formula & symmetry & functional & states at the Fermi level per eV per atom of its element (V 3d) & states at the Fermi level per eV per atom of its element (Zn 3d) & states at the Fermi level per eV per atom of its element (Al 3p) & states at the Fermi level per eV per atom of its element (N 2p) \\
\hline
hexagonal V$_4$ZnAlN$_2$ & #187 & r2SCAN meta-GGA & 0.72 & 0.011 & 0.066 & 0.057 \\